Within PBEsol+SOC, SrMnP (P4/nmm) (at 3 GPa) is found to have a net magnetic moment μ of 0.51 Bohr magnetons per atom.

Within PBEsol, hexagonal AlCoU (P-62m) ((0001) plane strained biaxially by +1.5%) (remark: doubtful) is found to have a net magnetic moment μ of 0.34 Bohr magnetons per atom.

Within PBEsol, orthorhombic Ni5Pt2Mn (Cmmm) is found to have a net magnetic moment μ of 0.88 Bohr magnetons per atom.

Within SCAN+rVV10, tetragonal Mn2LuGe2 (I4/mmm) is found to have a net magnetic moment μ of 1.43 Bohr magnetons per atom.